Crystal & Symmetry & Method & Electron band mass [m_e] \\
\hline
LiBC (lithium borocarbide) & P6_3/mmc, #194 & r2SCAN & 0.26 \\